{"compound": "TaSi2", "space_group": "I4/mmm", "system": "on the lattice of WSi2", "method": "DFT (PBE)", "D(E) averaged from about 0.2 eV below to about 0.2 eV above EF [states/eV per atom]": 0.267, "average Fermi velocity [10⁵ m/s]": 7.857}
{"compound": "Heusler MnCo2Si", "space_group": "Fm-3m", "system": "at 5 GPa", "experimental value": "MnCo2Si (L21, Fm-3m) at ambient pressure: ordered moment = 3.6 μB (for Mn)", "method": "DFT (PBEsol)", "D(E) averaged from about 0.2 eV below to about 0.2 eV above EF [states/eV per atom]": 0.297, "average Fermi velocity [10⁵ m/s]": 5.230, "spin polarization around the Fermi energy [%]": 94.81, "highest spin moment of any atom [Bohr magnetons]": 2.915, "orientationally averaged unscreened plasma frequency [eV]": 4.731, "bulk resistivity × MFP, directional mean [10⁻¹⁶ Ω m²]": 12.59}
{"compound": "orthorhombic Ni4GeSi3", "space_group": "Amm2, #38", "system": "+0.75% isotropic strain within the (001) plane", "method": "DFT (PBEsol)", "D(E) averaged from about 0.2 eV below to about 0.2 eV above EF [states/eV per atom]": 0.295, "strain energy per atom [meV per atom]": 1.217, "mean in-plane stress (negative in compression) [GPa]": 2.179}
{"compound": "rhombohedral Ti4VN5", "space_group": "R-3m, #166", "system": "+2.25% isotropic strain within the (11-20) plane", "method": "r2SCAN meta-GGA", "D(E) averaged from about 0.2 eV below to about 0.2 eV above EF [states/eV per atom]": 0.483, "strain energy per atom [meV per atom]": 17.02, "mean in-plane stress (negative in compression) [GPa]": 13.00}